| formula | symmetry | system | functional | remark | result |
|---|---|---|---|---|---|
| bare Rh(111) | - | C atom (bonded to H, 2 C and Co; one of 5 alike) of intact adsorbed CoCp(CO)2, coverage 1.01 per nm² | r2SCAN ΔSCF on r2SCAN+rVV10 geometries | its lab check passed, but had no case like this; at best metastable, as a reacted form is lower | core-level C 1s binding energy (from the Fermi level, calibrated to one measured line) 284.16 eV |
| amorphous SiOC (9 at.% C, no H, modeled as Si₄₂C₁₀O₆₄) | - | reaction Si-C + NH3 → Si-NH2 + H-C of one molecule with one Si-C bond, at one 1.97 Å bond picked as typical, with the attacked Si bonded to 3 O and 1 C, and the leaving C to 4 Si at angles of 100°, 110° and 111° to the bond, in the product | r2SCAN+rVV10 | the glass is a bond-switching model; other bonds change too | Bader charge of the attacked Si 3.20 e; Bader charge of the leaving C -2.17 e; Bader charge of the molecule's N -1.76 e; Bader charge of the transferred H 0.08 e |
| hafnium(IV) silicate | I4₁/amd | arsenic substituting for oxygen (As_O), chemical potentials referenced to the elemental phases | r2SCAN with HSE06 band edges | not converged with the cell's size; not checked against measurements | formation energy with Fermi level in mid gap 9.97 eV; most stable charge with Fermi level in mid gap 0.00 e |
| the gas-phase reaction Zn(iPrCp)2 → Zn(iPrCp) + iPrCp | - | - | a collision-limit estimate on CCSD(T)//PBE0-D3(BJ) | not checked against measurements | log10 of an upper bound on the high-pressure rate constant in s⁻¹ (200 °C) -8.0; log10 of an upper bound on the high-pressure rate constant in s⁻¹ (300 °C) -2.8; log10 of an upper bound on the high-pressure rate constant in s⁻¹ (400 °C) 0.9 |
| bare Cu(111) surface | - | trichloro(cyclopentadienyl)hafnium adsorbed on a full inhibitor layer of acetylacetone (enol) (bound by Hacac → C5H7O2* + ½ H2; 2.7 per nm²), less one molecule per cell,, 1.48 nm² surface unit cell | r2SCAN+rVV10 | the inhibitors move aside, over an unknown barrier | shortest distance from the molecule's Cl to the surface's Cu 2.54 Å; shortest distance from the molecule's Hf to the surface's Cu 2.84 Å; height of the precursor's Hf above the undisturbed layer's top heavy atom -1.0 Å; net Bader charge of the adsorbed molecule -0.29 e |
| Si-H cleavage by OH⁻(aq) in SiH₂(SiH₃)-H (cluster model for Si) | - | associative attack at 1 molar etchant, with 3 more water molecules included explicitly | PBE0-D3(BJ)/SMD//B3LYP-D4 | this method missed its lab check; in ωB97M-V/SMD it lies below a neighboring minimum, so is no barrier from that side | Gibbs energy of the third transition state relative to the separated reactants (H transfer, 25 °C) 48.1 kJ/mol |
| reaction ScBr(g) → Sc(g) + Br(g) | - | - | r2SCAN-D4//ωB97X-D3(BJ) | not checked against measurements; includes a large, rough spin-orbit shift; a ground state's spin is unsure | bond dissociation energy at 0 K 4.38 eV |
| amorphous In-Ga-Zn-O (In:Ga:Zn = 2:1:1) | - | In atom (neighbours O at 2.04, 2.08, 2.10 and 2.34 Å; H at 1.88 Å; nearest metal Ga at 3.14 Å; 1.88 Å from the defect) at an O vacancy holding two H (charge +2; as one H on metal and a hydroxyl; the missing O was bonded to 4 In; nearest metals In at 2.0 Å, In at 2.3 Å, In at 2.4 Å, In at 2.7 Å and In at 3.6 Å) | r2SCAN ΔSCF | not checked against measurements; a learned potential made the glass; without the cell's charged background, about 0.2 eV higher per unit of positive charge | core-level In 3d binding-energy shift (relative to its element's mean in the defect-free film) 0.15 eV |
| Ta₄N₃ | I4/mmm | vacancy-assisted tungsten migration, ordered alloy, substitutional on Ta sites and paired with V_Ta, chemical-potential limits at the pure elements or where vacancies form spontaneously, no competing phases considered | PBEsol on r2SCAN geometries | the same calculation in r2SCAN missed its lab check; a lower path may be missing; diffusion in real samples may be far faster | activation energy of diffusion with equilibrium vacancies (Ta-rich) 4.99 eV; activation energy of diffusion with equilibrium vacancies (N-rich) 3.98 eV |
| the gas-phase protolysis MoF6 + H2O2 → Mo(OOH)F5 + HF | - | - | transition-state theory with Eckart tunneling on ωB97M-V//ωB97X-D3(BJ) | this method missed its lab check on rates | log10 of the reaction probability per collision (100 °C, high-pressure limit) -12.9; log10 of the reaction probability per collision (200 °C, high-pressure limit) -11.2; log10 of the reaction probability per collision (300 °C, high-pressure limit) -10.0; log10 of the reaction probability per collision (400 °C, high-pressure limit) -9.2 |
| second transition state in the aqueous cleavage of the Si-O bond of Si(OSiH3)(OH)2-OSiH3 (a cluster model of SiO2) by F⁻ with NH4⁺ | - | 3 further explicit waters, etchant at 1 mol/L, its parts already together, associative path; at this point: Si-O breaks | ωB97M-V/SMD//B3LYP-D4 | - | Si-O Wiberg bond order (bond to the leaving group) 0.21; intrinsic atomic orbital charge on the central Si 1.94 e; intrinsic atomic orbital charge on the leaving O -1.04 e |
| Al₂O₃ on gallium-terminated (001) GaAs | - | O atom (bonded to 2 Al at 1.69 to 1.71 Å with an angle of 157°; 1.9 Å into the amorphous Al2O3 from the interface) in a stack | HSE06 ΔSCF | atoms' shifts narrowly missed their lab check; one small model of the interface | core-level O 1s binding-energy shift (relative to the mean line inside the amorphous Al2O3) -2.16 eV |
| a stack of α-In2Se3-type In2S3 (fourfold side up), α-In2Se3-type In2S3 (fourfold side down) and α-In2Se3-type In2S3 (fourfold side down) (bottom to top) in AcBbA BcCaB CaAbC stacking | - | sites lettered from the bottom, anions in capitals | rev-vdW-DF2 | not checked against measurements | lattice constant (fixed at the lone layer's) 3.891 Å |
| (101) surface of α-cristobalite SiO₂ with a single-silanol density of 4.9 nm⁻² | - | F atom (bonded to Ge) of intact adsorbed GeF4, adsorption density 0.61 nm⁻² | r2SCAN ΔSCF on r2SCAN+rVV10 geometries | not checked against measurements; at best metastable, as a reacted form is lower | core-level F 1s binding-energy shift (relative to F bonded to Ge in gaseous GeF4) -2.26 eV; initial-state part of the F 1s shift (relative to F bonded to Ge in gaseous GeF4) -1.62 eV; final-state (screening) part of the F 1s shift (relative to F bonded to Ge in gaseous GeF4) -0.64 eV |
| gas-phase dissociative ionization e⁻ + Si(allyl)H3 → SiH3⁺ + allyl + 2 e⁻ | - | - | CCSD(T)//ωB97X-D3(BJ) | not checked against measurements | thermochemical threshold energy at 0 K 11.16 eV |
| pristine Ru(0001) | - | Ru atom (bonded to 4 O, and to Ru of the surface) of intact adsorbed RuO4, adsorption density 0.99 nm⁻² | r2SCAN ΔSCF on r2SCAN+rVV10 geometries | not checked against measurements; partly dissociated, with a bond stretched by over 18%; at best metastable, as a reacted form is lower; less sure for a transition metal in a compound | core-level Ru 3d5/2 binding-energy shift (relative to Ru bonded to 4 O in gaseous RuO4, after adding the adsorbate-free surface's work function) -9.24 eV; initial-state part of the Ru 3d5/2 shift (relative to Ru bonded to 4 O in gaseous RuO4, after adding the adsorbate-free surface's work function) -4.76 eV; final-state (screening) part of the Ru 3d5/2 shift (relative to Ru bonded to 4 O in gaseous RuO4, after adding the adsorbate-free surface's work function) -4.48 eV |